DFT results

| compound | case | theory | remark | result |
|---|---|---|---|---|
| clean W(110) surface | reaction Hf(NMe2)4 → C8H23HfN4* + H* (by C-H scission; Hf(NMe2)4 = tetrakis(dimethylamido)hafnium) at a full inhibitor layer of aniline (bound by aniline → C6H6N* + ½ H2; 2.0 per nm²), less one molecule per cell,, lateral cell area 1.48 nm², under 10 Pa of gas | transition-state theory on optB88-vdW//r2SCAN+rVV10 | not checked against measurements; an unconfirmed saddle; with estimated vibrations | log10(r_net / s⁻¹) per site at 150 °C, competing reactions neglected 4.1; log10(r_net / s⁻¹) per site at 250 °C, competing reactions neglected 4.1; log10(r_net / s⁻¹) per site at 350 °C, competing reactions neglected 4.0 |
| TiN(100) (clean surface) | reaction MoO2Cl2 → MoO2Cl* + Cl* at a full inhibitor layer of hexafluoroacetylacetone (enol) (bound by Hhfac → C5HO2F6* + ½ H2; 2.8 per nm²), lateral cell area 1.78 nm², under 10 Pa of gas | transition-state theory on rev-vdW-DF2//r2SCAN+rVV10 | not checked against measurements; an unconfirmed saddle; its electronic state is in doubt; the product can fall back, so it assumes a further step that takes 1 s; with estimated vibrations | log10(r_net / s⁻¹) per site at 250 °C, competing reactions neglected -21.0; log10(r_net / s⁻¹) per site at 400 °C, competing reactions neglected -19.5; log10(r_net / s⁻¹) per site at 550 °C, competing reactions neglected -18.5 |
| amorphous HfO2 with 6.7 OH per nm² | reaction [C2H3O2]* + Hf(MeCp)2Me(OMe) → Me* + [C2H3O2]Hf(MeCp)2(OMe)* (Hf(MeCp)2Me(OMe) = methoxo(methyl)bis(methylcyclopentadienyl)hafnium) at a full inhibitor layer of acetic acid (bound by AcOH + OH* → C2H3O2* + H2O; 6.7 per nm²), 1.19 nm² cell, gas at 10 Pa | transition-state theory on HSE06-D3(BJ)//r2SCAN+rVV10 | not checked against measurements; one patch of a glass that a learned potential made; other bonds change too; the product can fall back, so it assumes a further step that takes 1 s; with estimated vibrations | log10(r_net / s⁻¹) per site at 150 °C, competing reactions neglected -28.4; log10(r_net / s⁻¹) per site at 250 °C, competing reactions neglected -26.2; log10(r_net / s⁻¹) per site at 350 °C, competing reactions neglected -24.8 |
| amorphous Si3N4 with 4.3 NH2 and 4.3 NH per nm² | reaction N-H* + HfCl4 → N-HfCl3* + HCl at a full inhibitor layer of CF3COOH (bound by CF3COOH + NH2* → C2O2F3* + NH3; 3.4 per nm²), less one molecule per cell,, 1.16 nm² cell, gas at 10 Pa | transition-state theory on rev-vdW-DF2//r2SCAN+rVV10 | not checked against measurements; its edge-sharing tetrahedra may be unusually reactive; one patch of a glass that a learned potential made; the slab has a lower form; with estimated vibrations | log10(r_net / s⁻¹) per site at 150 °C, competing reactions neglected -2.1; log10(r_net / s⁻¹) per site at 250 °C, competing reactions neglected -2.0; log10(r_net / s⁻¹) per site at 350 °C, competing reactions neglected -1.9 |